r²SCAN predicts that Pt15MoS16 in C2/m has a crystallographic density D_x of 10.57 g/cm³, an E_compound − E_competing phases of 119 meV per atom and an atomization energy per atom of 4.77 eV per atom. r2SCAN+U gives V2O5 in P-4m2 a crystallographic density D_x of 3.43 g/cm³ and an E_compound − E_competing phases of 12 meV per atom. In the lab, V2O5 (Pmmn) shows a density of 3.36 g/cm³ (293 K). r²SCAN gives Y4Al4O11 in P1 a crystallographic density D_x of 5.23 g/cm³, an E_compound − E_competing phases of 82 meV per atom and an atomization energy per atom of 6.72 eV per atom. r²SCAN gives ThGa4 in P6/mmm a crystallographic density D_x of 7.81 g/cm³, an atomization energy per atom of 3.85 eV per atom and a Fermi-level density of states of 0.182 per eV per atom.